Simulation summary

formula; space group; method; bulk elastic modulus [GPa]
AgCuAl2O4; P-6m2; GGA-PBEsol; 176
Cd2Zn3S2Se3; Imm2; GGA-PBEsol; 64
tetragonal Sc-Ru-Ag compound Sc3RuAg2; P4/mmm, no. 123; PET-OMat-S (machine-learned potential); 92
orthorhombic barium silver indium germanide (BaAgIn2Ge); Imm2, no. 44; GGA-PBEsol; 52